DFT results

## ordered Hf0.5Zr0.5O2(010) surface in Pc, slab thickness = 15.1 Å
DFT (r2SCAN) results
surface energy σ: 2.0 J m⁻²

## AuAl(010) surface in P2_1/m, slab thickness = 8.7 Å
DFT-PBEsol results
remark: doubtful: it includes the strain energy of another functional's geometry
surface energy σ: 1.2 J m⁻²

## L10 PdNi in P4/mmm, (110) surface, 9.4 Å film
DFT-PBEsol results
surface energy σ: 2.1 J m⁻²

## ordered Cs0.5Rb0.5(100) surface in P4/mmm, slab thickness = 17.4 Å
DFT-PBE results
surface energy σ: 0.1 J m⁻²

## beta-SbO2(001) surface in C2/c, slab thickness = 3.9 Å
SevenNet-0 (machine-learned potential) results
surface energy σ: 0.7 J m⁻²

## Re2C in P63/mmc, (10-10) surface, 7.4 Å film
DFT-PBE results
surface energy σ: 3.5 J m⁻²

## ordered In0.5Al0.5P(100) surface in P-4m2, slab thickness = 18.0 Å
r2SCAN+D3(BJ) results
remark: doubtful: it includes the strain energy of another functional's geometry
surface energy σ: 1.0 J m⁻²

## C54 TiGe2(001) surface, slab thickness = 6.6 Å
DFT-PBE results
surface energy σ: 1.5 J m⁻²

## trigonal Te in P3121, (0001) surface, 17.9 Å film
DFT (LDA) results
remark: doubtful
surface energy σ: 0.5 J m⁻²

## Mg2ZnSi3N6 in Cm, (010) surface, 4.6 Å film
DFT (r2SCAN) results
surface energy σ: 1.5 J m⁻²

## YP(001) surface in Fm-3m, slab thickness = 16.8 Å
DFT-PBEsol results
surface energy σ: 0.8 J m⁻²

## Fe3CoPdNi(010) surface in Amm2, slab thickness = 7.1 Å
DFT-PBEsol results
remark: doubtful: it includes the strain energy of another functional's geometry
surface energy σ: 2.7 J m⁻²

## B4 ZnO(10-10) surface, slab thickness = 5.7 Å
SevenNet-l3i5+D3(BJ) (machine-learned potential) results
surface energy σ: 1.1 J m⁻²

## Ta3Ge4Si2 in C2, (001) surface, 13.4 Å film
SevenNet-l3i5 (machine-learned potential) results
surface energy σ: 1.6 J m⁻²

## wurtzite InSb(10-10) surface, slab thickness = 12.0 Å
MACE-MPA-0 (machine-learned potential) results
surface energy σ: 0.4 J m⁻²

## β-Co(001) surface, slab thickness = 15.6 Å
DFT-PBEsol results
surface energy σ: 3.0 J m⁻²
experiment: Co (Fm-3m): mean surface energy 1.95 J/m² (solid at melting point)